DFT results

With HSE06 ΔSCF, we obtain for an added S atom (bonded to 2 Al at 2.26 to 2.28 Å, 1 Ga at 2.47 Å and 1 In at 2.87 Å; 0.6 Å into the amorphous Al2O3 from the interface) at an O vacancy with added S (charge 0; 0.6 Å into the amorphous Al2O3 from the interface) in a stack of a-Al2O3-coated a-InGa3Zn2O8 (remark: atoms' shifts narrowly missed their lab check; one small model of the interface; includes a wider rearrangement of the stack) a core-level S 2p3/2 binding energy (on a scale that puts the mean O 1s line of the amorphous Al2O3 at 531 eV, calibrated to one measured line of each element) of 161.66 eV.

With RPBE ΔSCF on r2SCAN+rVV10 geometries, we obtain for an S atom (in FS; bonded to F, and to 4 Ta of the surface) of reacted SF6 (split into FS (on Ta) and 5 × F (on Ta)) on bare Ta(110) (coverage 0.81 per nm²) (remark: its lab check passed, but had no case like this; other products may be lower) a binding energy of the S 2p3/2 photoemission line (zero at the Fermi level, calibrated using one measured line) of 163.20 eV.